Computed values

- clean (110)-oriented InP surface, In atom (in C2H6In; bonded to 2 C, and to P and In of the surface) of reacted InMe3 (split into C2H6In (on In and P) and CH3 (on P)), coverage 0.68 per nm²: HSE06 ΔSCF on r2SCAN+rVV10 geometries (remark: its lab check passed, but had no case like this; other products may be lower) ΔBE(In 3d5/2) vs. the substrate peak -0.76 eV
- W(110), with half a layer of O in threefold hollows (2×1), In atom (in C2H6In; bonded to 2 C, and to 3 W of the surface) of the adsorbed product of the step InMe3 → InMe2* + Me*, coverage 0.88 per nm²: r2SCAN ΔSCF on r2SCAN+rVV10 geometries (remark: not checked against measurements; the product may have lower forms) work-function-corrected In 3d5/2 core-level shift relative to In bonded to 3 C in gaseous InMe3 (adsorbate-free surface Φ added) -1.37 eV, initial-state part of the In 3d5/2 shift (relative to In bonded to 3 C in gaseous InMe3, after adding the adsorbate-free surface's work function) 1.36 eV, final-state (screening) part of the In 3d5/2 shift (relative to In bonded to 3 C in gaseous InMe3, after adding the adsorbate-free surface's work function) -2.73 eV
- hydroxylated bixbyite In₂O₃(111) surface with 3.4 bridging OH groups per nm², surface In atom (bonded to 5 O, and to O of the adsorbate; 1.4 Å below the adsorbate-free surface's top heavy atom; one of 2 alike) beside the adsorbed product of the step OH* + CF3COOH → O2CCF3* + H2O, coverage 0.56 per nm²: r2SCAN ΔSCF on r2SCAN+rVV10 geometries (remark: its lab check passed, but had no case like this; the product may have lower forms) ΔBE(In 3d5/2) vs. the substrate peak 0.21 eV, initial-state In 3d5/2 chemical shift referenced to the substrate signal 0.08 eV, final-state contribution to the In 3d5/2 core-level shift relative to the substrate peak 0.13 eV
- hydroxylated wurtzite ZnO(0001), with 5.6 bridging OH per nm², In atom (in C4H12InN2; bonded to 2 N, and to 2 O of the surface) of the adsorbed product of the step O-H* + In(NMe2)3 → O-In(NMe2)2* + HNMe2, coverage 0.92 per nm²: PBEsol ΔSCF on r2SCAN+rVV10 geometries (remark: not checked against measurements; the slab has an unscreened polarization field; the product may have lower forms) core-level In 3d5/2 binding-energy shift (relative to In bonded to 3 N in gaseous In(NMe2)3) -3.00 eV